DFT results

interstitial Ag in amorphous HfO2, +1 charge state, average over supercells
functional: DD-PBE0 on r²SCAN geometries
remark: not checked against measurements; a learned potential made the glass; a lower path may be missing; the glass settles at the lowest site, which raises the barrier
activation barrier for moving 10 Å from the ground-state site: 2.78 eV

one additional La atom in normal-density a-SiO2 (bond-switching model), +1 charge state, average over supercells
functional: HSE06 on r²SCAN geometries
remark: not checked against measurements; the glass is a bond-switching model; a lower path may be missing
activation barrier for moving 10 Å from the ground-state site: 2.58 eV

silver interstitial in hydrogenated SiCN glass, 39 at.% hydrogen, 0 charge state, average over supercells
functional: r²SCAN
remark: not checked against measurements; the glass is a bond-switching model
activation barrier for moving 10 Å from the ground-state site: 0.69 eV

interstitial Ag in amorphous Ga2O3, +1 charge state, average over supercells
functional: r²SCAN
remark: not checked against measurements; a learned potential made the glass; a lower path may be missing
activation barrier for moving 10 Å from the ground-state site: 2.71 eV

an extra Ca atom in hydrogenated amorphous silicon, with 10% H, charge +2, mean over cells
functional: PBEsol on r²SCAN geometries
remark: not checked against measurements; a learned potential made the glass; a saddle is unconfirmed; a lower path may be missing
activation barrier for moving 10 Å from the ground-state site: 1.88 eV

densified glassy SiO2 with a single La interstitial, +1 charge state, average over supercells
functional: r²SCAN+rVV10 on r²SCAN geometries
remark: not checked against measurements; the glass is a bond-switching model
activation barrier for moving 10 Å from the ground-state site: 3.14 eV

an extra Ag atom in amorphous TiO2, charge +1, mean over cells
functional: PBEsol on r²SCAN geometries
remark: not checked against measurements; a learned potential made the glass; a lower path may be missing
activation barrier for moving 10 Å from the ground-state site: 1.33 eV

an extra Ag atom in amorphous silicon oxycarbide with 9% C and no H, charge 0, mean over cells
functional: r²SCAN+rVV10 on r²SCAN geometries
remark: not checked against measurements; the glass is a bond-switching model; a lower path may be missing
activation barrier for moving 10 Å from the ground-state site: 0.91 eV